Formula; Case; Functional; Remark; Reaction energy ΔEr with non-interacting reactants and non-interacting products [eV]
Si dangling bond with three Si back-bonds in the near-interface region of Si(001) covered by HfSiO₄; 0.6 Å into the Si from interface 1, the upper (001) face of Si against HfSiO4, total charge 0, reaction: Si• + HCl → Si-Cl + H; LC-ωPBE; "one path at one site in one model; not checked against measurements"; 1.06